compound & symmetry & system & functional & result & experiment \\
\hline
KSi₈As₃ & No. 11 & - & DFT-r2SCAN & ρ 2.86 g/cc; decomposition energy (negative if stable) 39 meV atom⁻¹; cohesive energy per atom 4.06 eV/atom & - \\
Ni₃₁B₃₀ & No. 12 & - & DFT-r2SCAN & ρ 7.14 g/cc; cohesive energy per atom 5.59 eV/atom; electronic density of states at the Fermi level N(EF) 0.309 per eV per atom & - \\
V6O7 & R-3 & - & DFT-r2SCAN & ρ 5.32 g/cc; cohesive energy per atom 6.11 eV/atom & - \\
Nb₇V₈AsO₃₂ & No. 1 & - & r²SCAN+U & ρ 5.35 g/cc; decomposition energy (negative if stable) 42 meV atom⁻¹ & - \\
Cu₃AuP₄N₈ & No. 81 & - & DFT-r2SCAN & ρ 6.45 g/cc; decomposition energy (negative if stable) 163 meV atom⁻¹; cohesive energy per atom 4.31 eV/atom & - \\
Ni₂CuGe₃ & No. 65 & - & DFT-r2SCAN & ρ 7.66 g/cc; decomposition energy (negative if stable) 137 meV atom⁻¹; cohesive energy per atom 4.18 eV/atom; electronic density of states at the Fermi level N(EF) 0.55 per eV per atom & - \\
CsZr2Nb14V9Cr12Si6Te2 & P-6m2 & - & DFT-r2SCAN & ρ 6.88 g/cc; decomposition energy (negative if stable) 159 meV atom⁻¹; cohesive energy per atom 4.99 eV/atom; electronic density of states at the Fermi level N(EF) 0.55 per eV per atom & - \\
Zn₄PS₂Cl & No. 121 & - & DFT-r2SCAN & ρ 3.95 g/cc; cohesive energy per atom 2.87 eV/atom & - \\
La₂AlO₃N & No. 107 & - & DFT-r2SCAN & ρ 6.71 g/cc; decomposition energy (negative if stable) 48 meV atom⁻¹; cohesive energy per atom 6.59 eV/atom & - \\
NiPd₄Pt₈Al & No. 166 & - & DFT-r2SCAN & ρ 16.63 g/cc; decomposition energy (negative if stable) 43 meV atom⁻¹; cohesive energy per atom 5.23 eV/atom; electronic density of states at the Fermi level N(EF) 1.12 per eV per atom & - \\
UCoC & No. 131 & - & DFT-r2SCAN & ρ 11.26 g/cc; decomposition energy (negative if stable) 124 meV atom⁻¹; cohesive energy per atom 6.02 eV/atom; electronic density of states at the Fermi level N(EF) 0.82 per eV per atom & - \\
Hg4Cd30Te & P3 & - & DFT-r2SCAN & ρ 8.72 g/cc; decomposition energy (negative if stable) 25 meV atom⁻¹; cohesive energy per atom 1.04 eV/atom; electronic density of states at the Fermi level N(EF) 0.25 per eV per atom & - \\
Ni₂Se₃ & No. 163 & - & r²SCAN+rVV10 & ρ 6.84 g/cc; decomposition energy (negative if stable) 30 meV atom⁻¹; cohesive energy per atom 3.92 eV/atom; electronic density of states at the Fermi level N(EF) 0.43 per eV per atom & - \\
AuAl & No. 19 & - & DFT-r2SCAN & ρ 10.76 g/cc; cohesive energy per atom 3.88 eV/atom; electronic density of states at the Fermi level N(EF) 0.222 per eV per atom & AuAl (monoclinic B31, P21/m): density 10.7 g/cm³ \\
AlB₃C₃ & No. 167 & - & DFT-r2SCAN & ρ 2.57 g/cc; decomposition energy (negative if stable) 106 meV atom⁻¹; cohesive energy per atom 6.46 eV/atom & - \\
Co2Ni3Zn2Ga2Ge2 & Immm & - & DFT-r2SCAN & ρ 8.44 g/cc; decomposition energy (negative if stable) 94 meV atom⁻¹; cohesive energy per atom 3.78 eV/atom; electronic density of states at the Fermi level N(EF) 0.27 per eV per atom & - \\
alpha-SrSiO3 & C2/c & - & DFT-r2SCAN & ρ 3.65 g/cc; decomposition energy (negative if stable) -57 meV atom⁻¹; cohesive energy per atom 6.27 eV/atom & density 3.65 g/cm³ (monoclinic) \\
Hf9Pd8Sn7 & F-43m & - & DFT-r2SCAN & ρ 10.66 g/cc; cohesive energy per atom 5.36 eV/atom & - \\
GaNb3O6 & P63/mcm & - & DFT-r2SCAN & ρ 6.50 g/cc; decomposition energy (negative if stable) 107 meV atom⁻¹; cohesive energy per atom 6.33 eV/atom & - \\
CaHgSn & No. 186 & - & DFT-r2SCAN & ρ 7.56 g/cc; decomposition energy (negative if stable) -44 meV atom⁻¹; cohesive energy per atom 2.53 eV/atom; electronic density of states at the Fermi level N(EF) 0.12 per eV per atom & - \\
Cs₂MgGe & No. 63 & - & DFT-r2SCAN & ρ 3.52 g/cc; decomposition energy (negative if stable) 59 meV atom⁻¹; cohesive energy per atom 1.89 eV/atom & - \\
CsRbCd₂Cl₆ & No. 31 & - & r²SCAN+rVV10 & ρ 3.90 g/cc; decomposition energy (negative if stable) 11 meV atom⁻¹; cohesive energy per atom 3.03 eV/atom & - \\
Ca6SiO8 & Fm-3m & - & DFT-r2SCAN & ρ 3.25 g/cc; cohesive energy per atom 5.77 eV/atom & - \\
LaInN₂ & No. 166 & - & DFT-r2SCAN & ρ 7.61 g/cc; decomposition energy (negative if stable) 103 meV atom⁻¹; cohesive energy per atom 4.69 eV/atom & - \\
HgTi₁₅O₃₂ & No. 2 & - & r²SCANh & ρ 4.66 g/cc; decomposition energy (negative if stable) 74 meV atom⁻¹ & - \\
Li₄Ca₃Si₂N₆ & No. 12 & - & DFT-r2SCAN & ρ 2.87 g/cc; decomposition energy (negative if stable) -28 meV atom⁻¹; cohesive energy per atom 4.53 eV/atom & - \\
Ti₂TaN₃ & No. 194 & NM calculation & DFT-r2SCAN & ρ 8.95 g/cc; cohesive energy per atom 7.01 eV/atom; electronic density of states at the Fermi level N(EF) 0.321 per eV per atom & - \\
Ag & C2/m & no spin & r²SCAN+rVV10 & ρ 9.55 g/cc; cohesive energy per atom 3.08 eV/atom; electronic density of states at the Fermi level N(EF) 0.25 per eV per atom & Ag (Fm-3m): density 10.5 g/cm³ (bulk), cohesive energy 3 eV per atom (sublimation energy) \\
K₃Zr₈O₈N₄ & No. 164 & - & DFT-r2SCAN & ρ 5.29 g/cc; decomposition energy (negative if stable) 63 meV atom⁻¹; cohesive energy per atom 6.48 eV/atom; electronic density of states at the Fermi level N(EF) 0.23 per eV per atom & - \\
Cu(HSO₄)₂ & No. 14 & - & r²SCAN+U+rVV10 & ρ 3.00 g/cc; decomposition energy (negative if stable) 2 meV atom⁻¹ & - \\
Pb₄Ho₃ScO₁₄ & No. 166 & - & DFT-r2SCAN & ρ 8.96 g/cc & - \\
SrSO₄ & No. 63 & - & DFT-r2SCAN & ρ 3.50 g/cc; decomposition energy (negative if stable) 9 meV atom⁻¹; cohesive energy per atom 5.10 eV/atom & SrSO4 (celestine, Pnma): density 3.955 g/cm³ (single crystal, 293 K) \\